Calculated properties

(0 0 1)-oriented orthorhombic Sn$_{4}$OF$_{6}$ surface in #19, film 8.0 angstroms in thickness; HSE06; VBM depth below vacuum: 6.45 eV
orthorhombic Co$_{2}$La$_{5}$Ge in #69, point defect Ge$_\text{Co}^{0}$, 32-site supercell; r2SCAN; D(E) averaged from about 0.4 eV below to about 0.4 eV above E$_{F}$: 0.850 states/eV per atom
monoclinic Ta$_{4}$Ti$_{4}$C$_{7}$N in #12, close dopant pair; PET-OMat-S (machine-learned potential); binding energy E$_{b}$ of the defect pair (negative for attraction): 0.011 eV
(0 1 0)-oriented monoclinic VNbO$_{5}$ surface in #11, film 5.5 angstroms in thickness; HISS; VBM depth below vacuum: 8.97 eV